| formula | space group | method | result |
|---|---|---|---|
| CrRe2Se4 | P1 | r²SCAN | size of the spin moment per chromium atom with spin-orbit interaction included 1.52 Bohr magnetons |
| V5Fe6Zn | Immm | r²SCAN | ρ × λ (worst axis) 15.5 ×10⁻¹⁶ Ω m²; degree of spin polarization of the current 23 % |
| Pd4BiAs3 | Imm2 | r²SCAN | average volume per atom 18.5 Å^3/atom |
| Zr3Ni20B6 | Fm-3m | r²SCAN | average QTAIM charge of Zr 1.68 e; average QTAIM charge of Ni -0.15 e; average QTAIM charge of B -0.35 e |